r²SCAN molecular dynamics predicts that a recoiling W atom in WS2 (2H polytype, bonded to 6 S, 150-atom cell at 0 K, at r2SCAN+rVV10's lattice, kicked along [0.69 0.31 -1 -0.51], 31° from pointing at a bonded neighbour, on a line that passes 1.2 Å from the S atom 2.1 Å ahead, one trajectory after a recoil of 17.2 eV) has a distance of the struck atom from its site (at 10.66 fs) of 0.44 Å, a distance of the struck atom from its site (at 13.55 fs) of 0.55 Å, a distance of the struck atom from its site (at 19.87 fs) of 0.77 Å, a distance of the struck atom from its site (at 28.96 fs) of 1.03 Å, a distance of the struck atom from its site (at 43.37 fs) of 1.38 Å and a distance of the struck atom from its site (at 62.43 fs) of 1.80 Å. HSE06-D3(BJ)//r²SCAN+rVV10 with a CCSD(T) cluster correction gives the etch step (*Si)(*SiH)2Si(OH) + H2O(g) + NH3(g) → (*SiH)2Si(OH)2 + *SiH + NH3(g) (H2O breaking the Si-Si back bond, with NH3 as the proton's relay) on (110)-oriented silicon in which every top surface atom carries one H atom (simulation cell of 1.25 nm²) (remark: r2SCAN+rVV10 missed its lab check on barriers; a higher saddle may lie on the way; the saddle covers only a later part of the step) an activation barrier (from the adsorbed state) of 1.76 eV and a transition-state energy (relative to the separated reactants) of 0.97 eV. harmonic transition-state theory on optB88-vdW//rev-vdW-DF2 predicts that adsorbed AlCl3 → adsorbed AlCl2 + adsorbed Cl on Al/Sc-terminated Al3Sc(111) bearing 2.5 Me-amd ligands per nm² (2.03 nm² cell, Me-amd: N,N'-dimethylacetamidinate) (remark: the same calculation in rev-vdW-DF2 missed its lab check on clean surfaces' barriers; the layer rearranges into a higher form than its reference, and a lower one may exist; the saddle has no imaginary mode on a rigid slab; may be too fast, as any rise to the separated fragments isn't counted) has a log10 of the forward rate constant in s⁻¹ (200 °C) of 8.1, a log10 of the forward rate constant in s⁻¹ (300 °C) of 8.9 and a log10 of the forward rate constant in s⁻¹ (400 °C) of 9.5. RPBE//rev-vdW-DF2 gives NO adsorbed on PF$_3$-precovered Rh(111) with 3.0 PF$_3$ per nm² (in-plane cell area 1.01 nm²) (remark: the same calculation in rev-vdW-DF2 missed its lab check on clean surfaces) an adsorption energy (negative if bound) of -1.92 eV and a change in adsorption energy from the clean surface (positive if weaker) of 0.09 eV.